a free-standing TiO<sub>2</sub>(110) thin film (rutile, P42/mnm, 6 cation layers) (2×1 in-plane supercell, bare slab, 1 La replacing Ti plus 1 F replacing O in a 38 Å² cell, dopants one cation layer below the surface) was studied in PBEsol on r²SCAN+rVV10 geometries (remark: not checked against measurements), where its solution energy (taking up hexagonal La2O3 and HF and giving off rutile TiO2 and H2O) equals 0.528 eV per La and its change on doping in the vacuum-level step (face near the dopants minus far face) equals 0.48 eV.